DFT results

We ran HSE on Pb₂SSe₃Sn₂ (110) (space group P4mm) (14.9 Å film) and found that its ionization energy is 4.17 eV.
We ran GGA-PBEsol on a neutral Pt vacancy (11-fold site) in Pt5AgSi (space group P4/mmm) (28-atom cell) and found that its density of states within about 0.4 eV of the Fermi level is 0.720 states/eV per atom.
We ran GGA-PBEsol on Li substituting for Ga in Pd4Ga3Ge (space group R3) (1 in 12) and found that its density of states within about 0.4 eV of the Fermi level is 0.197 states/eV per atom.
We ran HSE on the (100) surface of V3Cu (space group Cmmm) (9.2 Å film) and found that its calculated band gap is 0.00 eV.
We ran HSE on the (10-11) surface of Ca4Zn2Al (space group R-3m) (8.7 Å film) and found that its calculated band gap is 0.00 eV.
We ran r²SCAN on AlGe₂V₈ (100) (space group C2/m) (10.8 Å film) and found that its work function is 4.05 eV.
We ran r²SCAN on B₂IrLa₂N₂Rh (001) (space group P4̄m2) (7.5 Å film) and found that its work function is 1.85 eV.
We ran HSE on CdCsLiO₂ (010) (space group P1̄) (11.2 Å film) and found that its calculated smallest direct gap is 2.570 eV.
When the V_Pb⁰ defect (site 2 of 3) in Pb₃SeSnTe₃ (space group Pmm2) (32-atom cell) is calculated with DFT-LDA, the calculated widest gap near the Fermi level is 0.288 eV and the calculated gap between filled and empty levels is 0.000 eV.
When a neutral Sb-on-Sn antisite in Pd3AuSn2Sb6 (space group R-3) (24-atom cell) is calculated with vdW-DF-cx, the density of states within about 0.4 eV of the Fermi level is 0.422 states/eV per atom.
We ran r²SCAN on SeO3 (space group R-3c) and found that its hole mass (harmonic mean over directions) is 2.171 m_e.
We ran HSE on the (001) surface of Na2Li2HfO4 (space group C2/m) (6.1 Å film) and found that its calculated smallest direct gap is 4.319 eV.